Computed values

Calculations on interstitial O in amorphous Ga-Zn oxide (Ga:Zn = 2:1) (at a site where it rests at charge 0 as a peroxide ion, with O bonded to Ga at 1.89 Å, Ga at 2.00 Å, Zn at 2.45 Å, and O bonded to Zn at 1.97 Å, Ga at 2.07 Å) with HSE06 (relaxed in HSE06) (remark: a learned potential made the glass; not checked against measurements, and a related check on crystals missed; one site in one model) yield a transition level below conduction band (0/-1) of 0.97 eV, a transition level below conduction band (-1/-2) of 1.92 eV, a transition level above valence band (0/-2) of 1.86 eV, a transition level above valence band (0/-1) of 2.33 eV and a transition level above valence band (-1/-2) of 1.39 eV.
Calculations on a Zn atom (bonded to 4 O; 2.86 Å from the defect) at an O vacancy (charge 0; the missing O was bonded to 2 In and 1 Ga; nearest metals Ga at 1.7 Å, In at 2.0 Å, In at 2.5 Å, Zn at 2.9 Å and In at 3.0 Å) in amorphous InGaZnO4 (cooled at 270 K/ps) with LAK on r2SCAN geometries (remark: such values missed their lab check; a learned potential made the glass) yield a quadrupole coupling C_Q of ⁶⁷Zn of 24.6 MHz.